DFT results

InZn₂AsN₄ (Pmn2₁)
functional: HSE06
calculated band gap: 2.3 eV

Au₂PdV₃(3 1 0) slab (Pmmn)
functional: r2SCAN
work function: 4.5 eV